compound; symmetry; case; functional; remark; result
tetragonal MoCo8; I4/mmm; -; DFT-PBEsol; -; total magnetic moment per atom 0.99 μB per atom
triclinic Co3IrSb4P4; P1; -; SCAN; doubtful: it includes the strain energy of another functional's geometry; mixing energy relative to IrSbP and CoSbP in the P21/c structure 11.92 meV/atom
Ag4Cu5; -; (001)-oriented film, approximately 12 Å thick, {531} in cubic notation, with rhodium replacing the outermost silver; DFT-r2SCAN; -; calculated energy gap 0.00 eV
indium monosulfide; -; ultrathin sheet; DFT-PBEsol; -; CBM depth below vacuum 4.48 eV
rhombohedral La2AuAl6Ge4; R-3m; -; DFT-PBEsol; -; ΔEf -0.49 eV atom⁻¹
D03 Fe3Ga; -; Hg_{Ga}, 1 out of 8; DFT-PBEsol; -; substitution energy E_sub 2.16 eV
cubic V3Mo; Fm-3m; (110) surface plane, 8.5 Å thick film; DFT-PBEsol; -; calculated energy gap 0.00 eV
monoclinic Cs2TaBr2I4; C2/m; (110) surface plane, 19.3 Å thick film; DFT-PBEsol; -; vacuum work function 3.78 eV
NiAgCu2Al6; Cm; (010) surface, 6.2 Å film; DFT (LDA); -; vacuum work function 4.58 eV
AgCd2GaO4; I-42m; N substituting for O, 1 in 16; DFT-PBEsol; -; electronic density of states near the Fermi level (within about 0.4 eV) 0.309 states/eV per atom
IrSn; P-3m1; V substituting for Sn, 1 in 18; DFT (LDA); doubtful: it includes the strain energy of another functional's geometry; substitution energy E_sub 0.44 eV
Ni6Zn8Ga; R-3; (10-11) surface, 11.1 Å film; DFT-r2SCAN; -; γ_surf 1.55 J m-2